Formula  Symmetry  System  Theory  Remark  Result
monoclinic MoNO₅  No. 15  at 4 gigapascals  PBEsol+DMFT  -  largest lasting moment of a d shell in the paramagnet 0.694 μB; largest instantaneous moment of a d shell 1.675 μB; mass enhancement of the quasiparticles 1.963
Zr4CrFe3  P4/mmm  on the lattice of Ti4CrFe3  PBEsol+DMFT  -  largest lasting moment of a d shell in the paramagnet 0.535 μB; largest instantaneous moment of a d shell 1.960 μB; mass enhancement of the quasiparticles 1.337
monoclinic ordered Fe₅Sn₀.₅Si₀.₅  No. 12  -  PBEsol+DMFT  -  largest lasting moment of a d shell in the paramagnet 2.273 μB; largest instantaneous moment of a d shell 2.575 μB
trigonal Co-Ag-Al compound Co₂AgAl₃  No. 156  using the Co₂CuAl₃ cell parameters  PBEsol+DMFT  -  largest lasting moment of a d shell in the paramagnet 1.152 μB; largest instantaneous moment of a d shell 1.713 μB; mass enhancement of the quasiparticles 2.602
IrNiCuAl2  P3m1  at 3 GPa  PBEsol+DMFT  doubtful: differences from other cells or methods may come from unequal k-meshes, smearings or other settings  largest lasting moment of a d shell in the paramagnet 0.035 μB; largest instantaneous moment of a d shell 0.934 μB
tetragonal scandium iridium iron boride (ScIrFeB₂)  No. 119  -  PBEsol+DMFT  -  largest lasting moment of a d shell in the paramagnet 1.174 μB; largest instantaneous moment of a d shell 2.046 μB; mass enhancement of the quasiparticles 2.043
tetragonal Co-Pt compound CoPt₃  No. 129  -  PBEsol+DMFT  -  largest lasting moment of a d shell in the paramagnet 1.300 μB; largest instantaneous moment of a d shell 1.799 μB; mass enhancement of the quasiparticles 2.443
Ta2CrTe6  C2/m  -  PBEsol+DMFT  -  largest lasting moment of a d shell in the paramagnet 3.331 μB; largest instantaneous moment of a d shell 3.551 μB
rhombohedral titanium ruthenium oxide (TiRuO₃)  No. 161  -  PBEsol+DMFT  -  largest lasting moment of a d shell in the paramagnet 0.013 μB; largest instantaneous moment of a d shell 1.149 μB
hexagonal Mn₆BGe₂  No. 189  +1.5% [112̄0] uniaxial strain  PBEsol+DMFT  -  largest lasting moment of a d shell in the paramagnet 2.920 μB; largest instantaneous moment of a d shell 3.232 μB
cubic Cr-Al compound CrAl₁₂  No. 204  using the CrPd₁₂ cell parameters  PBEsol+DMFT  -  largest lasting moment of a d shell in the paramagnet 0.240 μB; largest instantaneous moment of a d shell 1.921 μB; mass enhancement of the quasiparticles 1.081
monoclinic Fe-Li-Cu-Ag compound Fe₂Li₆CuAg  No. 8  -  PBEsol+DMFT  -  largest lasting moment of a d shell in the paramagnet 2.281 μB; largest instantaneous moment of a d shell 2.585 μB
rhombohedral Mn-Fe-Ni compound Mn₂Fe₂Ni₃  No. 160  at 10 gigapascals  PBEsol+DMFT  -  largest lasting moment of a d shell in the paramagnet 1.247 μB; largest instantaneous moment of a d shell 2.343 μB; mass enhancement of the quasiparticles 2.040
tetragonal lithium iron boride (LiFe₂B₂)  No. 139  using the MgFe₂B₂ cell parameters  PBEsol+DMFT  -  largest lasting moment of a d shell in the paramagnet 0.954 μB; largest instantaneous moment of a d shell 1.957 μB; mass enhancement of the quasiparticles 2.398
FePt4Mn4  I4/mmm  -  PBEsol+DMFT  -  largest lasting moment of a d shell in the paramagnet 2.894 μB; largest instantaneous moment of a d shell 3.252 μB
tetragonal tantalum cobalt germanide (TaCo₄Ge₆)  No. 121  -  PBEsol+DMFT  -  largest lasting moment of a d shell in the paramagnet 0.108 μB; largest instantaneous moment of a d shell 1.345 μB; mass enhancement of the quasiparticles 1.183
hexagonal niobium(II) sulfide  No. 187  -  PBEsol+DMFT  -  largest lasting moment of a d shell in the paramagnet 0.099 μB; largest instantaneous moment of a d shell 1.718 μB; mass enhancement of the quasiparticles 1.122
monoclinic Pd-Sn compound Pd₅Sn  No. 12  using the Au₅Sn cell parameters  PBEsol+DMFT  -  largest lasting moment of a d shell in the paramagnet 0.036 μB; largest instantaneous moment of a d shell 0.669 μB; mass enhancement of the quasiparticles 1.083
tetragonal silver copper indium sulfide (Ag₂CuInS₄)  No. 121  +1.6% biaxial strain parallel to (001)  PBEsol+DMFT  -  largest lasting moment of a d shell in the paramagnet 0.029 μB; largest instantaneous moment of a d shell 0.454 μB; mass enhancement of the quasiparticles 1.006
tetragonal Y-Ti-Ir compound YTi₂Ir₂  No. 139  -  PBEsol+DMFT  -  largest lasting moment of a d shell in the paramagnet 0.122 μB; largest instantaneous moment of a d shell 1.583 μB; mass enhancement of the quasiparticles 1.087
hexagonal Co₂BC  No. 187  -  PBEsol+DMFT  -  largest lasting moment of a d shell in the paramagnet 0.140 μB; largest instantaneous moment of a d shell 1.465 μB; mass enhancement of the quasiparticles 1.251
monoclinic Co-Ag-Ru compound Co₂Ag₂Ru₃  No. 8  -  PBEsol+DMFT  -  largest lasting moment of a d shell in the paramagnet 0.772 μB; largest instantaneous moment of a d shell 1.639 μB; mass enhancement of the quasiparticles 1.735
hexagonal hafnium zirconium cobalt antimonide (Hf₃Zr₃CoSb₂)  No. 189  -  PBEsol+DMFT  -  largest lasting moment of a d shell in the paramagnet 0.122 μB; largest instantaneous moment of a d shell 1.444 μB; mass enhancement of the quasiparticles 1.049
orthorhombic Ti-Os-Pb compound TiOsPb  No. 63  -  PBEsol+DMFT  -  largest lasting moment of a d shell in the paramagnet 0.160 μB; largest instantaneous moment of a d shell 1.576 μB; mass enhancement of the quasiparticles 1.138
tetragonal Mn₃SiTe₄  No. 121  -  PBEsol+DMFT  not the ground state  largest lasting moment of a d shell in the paramagnet 3.966 μB; largest instantaneous moment of a d shell 4.028 μB
tetragonal scandium chromium carbide (ScCr₄C₄)  No. 87  -  PBEsol+DMFT  -  largest lasting moment of a d shell in the paramagnet 0.268 μB; largest instantaneous moment of a d shell 1.870 μB; mass enhancement of the quasiparticles 1.267
Mo3W3Si2  R32  -  PBEsol+DMFT  -  largest lasting moment of a d shell in the paramagnet 0.097 μB; largest instantaneous moment of a d shell 1.719 μB; mass enhancement of the quasiparticles 1.045
tetragonal Mn-Ag-Al compound Mn₂AgAl₃  No. 123  -3% [001] uniaxial strain  PBEsol+DMFT  -  largest lasting moment of a d shell in the paramagnet 1.992 μB; largest instantaneous moment of a d shell 2.590 μB
monoclinic nickel digermanide  No. 12  -1.5% [100] uniaxial strain  PBEsol+DMFT  -  largest lasting moment of a d shell in the paramagnet 0.025 μB; largest instantaneous moment of a d shell 0.995 μB; mass enhancement of the quasiparticles 1.114
tetragonal Sr-Ni-Ga compound SrNiGa₆  No. 123  -  PBEsol+DMFT  -  largest lasting moment of a d shell in the paramagnet 0.028 μB; largest instantaneous moment of a d shell 0.960 μB; mass enhancement of the quasiparticles 1.037
trigonal Fe-Co-Pd-Mn compound Fe₃CoPdMn  No. 156  at 20 gigapascals  PBEsol+DMFT  -  largest lasting moment of a d shell in the paramagnet 3.115 μB; largest instantaneous moment of a d shell 3.390 μB
trigonal hafnium manganese chromium oxide (HfMnCrO₆)  No. 149  using the TiMnCrO₆ cell parameters  PBEsol+DMFT  -  largest lasting moment of a d shell in the paramagnet 2.868 μB; largest instantaneous moment of a d shell 3.074 μB